First-principles data

Crystal	Space group	Functional	Result
strontium nitride fluoride	R-3m	DFT (r2SCAN)	field gradient Vzz (Sr) 5.08 ×10²¹ V/m²; field gradient's asymmetry (Sr) 0.00; quadrupole coupling size (Sr) 37.5 MHz; highest NQR line (Sr) 6.24 MHz; field gradient Vzz (N) 1.26 ×10²¹ V/m²; field gradient's asymmetry (N) 0.00
Rb2KCuF6	I4/m	DFT (r2SCAN)	field gradient Vzz (Rb) -0.63 ×10²¹ V/m²; field gradient's asymmetry (Rb) 0.00; quadrupole coupling size (Rb) 2.04 MHz; highest NQR line (Rb) 1.02 MHz; field gradient Vzz (K) 0.066 ×10²¹ V/m²; field gradient's asymmetry (K) 0.11
BaCoTeO6	C2	r2SCAN+U	field gradient Vzz (Ba) -15.9 ×10²¹ V/m²; field gradient's asymmetry (Ba) 0.04; quadrupole coupling size (Ba) 90.5 MHz; highest NQR line (Ba) 45.2 MHz; field gradient Vzz (Co) -13.7 ×10²¹ V/m²; field gradient's asymmetry (Co) 0.49
C5H6AgClN4O6	P-1	r2SCAN+rVV10	field gradient Vzz (Ag) -20.7 ×10²¹ V/m²; field gradient's asymmetry (Ag) 0.20; field gradient Vzz (Cl) 0.33 ×10²¹ V/m²; field gradient's asymmetry (Cl) 0.51; quadrupole coupling size (Cl) 0.661 MHz; highest NQR line (Cl) 0.345 MHz
FeIn2AlO6	R3	r2SCAN+U	field gradient Vzz (Fe) 1.66 ×10²¹ V/m²; field gradient's asymmetry (Fe) 0.01; field gradient Vzz (Al) 0.37 ×10²¹ V/m²; field gradient's asymmetry (Al) 0.01; quadrupole coupling size (Al) 1.32 MHz; highest NQR line (Al) 0.397 MHz
V6MoMn5	Immm	DFT (r2SCAN)	field gradient Vzz (Mo) -0.89 ×10²¹ V/m²; field gradient's asymmetry (Mo) 0.47; quadrupole coupling size (Mo) 0.475 MHz; highest NQR line (Mo) 0.137 MHz
Au8InSb4	P-1	DFT (r2SCAN)	field gradient Vzz (In) -14.8 ×10²¹ V/m²; field gradient's asymmetry (In) 0.64; quadrupole coupling size (In) 275 MHz; highest NQR line (In) 44.4 MHz
CoTeSe	P213	DFT (r2SCAN)	field gradient Vzz (Se) 23.4 ×10²¹ V/m²; field gradient's asymmetry (Se) 0.00
YCoNi	P-6m2	DFT (r2SCAN)	field gradient Vzz (Ni) -4.62 ×10²¹ V/m²; field gradient's asymmetry (Ni) 0.27; quadrupole coupling size (Ni) 18.1 MHz; highest NQR line (Ni) 9.16 MHz
K3Ce3SnSe8	R-3m	r2SCAN+rVV10	field gradient Vzz (K) -1.37 ×10²¹ V/m²; field gradient's asymmetry (K) 0.15; quadrupole coupling size (K) 1.99 MHz; highest NQR line (K) 1.00 MHz; field gradient Vzz (Sn) -1.53 ×10²¹ V/m²; field gradient's asymmetry (Sn) 0.00
YCu6O8Br	Fm-3m	DFT (r2SCAN)	field gradient Vzz (Br) 1.13 ×10²¹ V/m²; field gradient's asymmetry (Br) 0.86; quadrupole coupling size (Br) 8.44 MHz; highest NQR line (Br) 4.71 MHz; field gradient Vzz (O) -12.3 ×10²¹ V/m²; field gradient's asymmetry (O) 0.27
PrCu2Ge2	I4/mmm	DFT (r2SCAN)	field gradient Vzz (Cu) -1.07 ×10²¹ V/m²; field gradient's asymmetry (Cu) 0.00; quadrupole coupling size (Cu) 5.70 MHz; highest NQR line (Cu) 2.85 MHz; field gradient Vzz (Ge) 7.00 ×10²¹ V/m²; field gradient's asymmetry (Ge) 0.00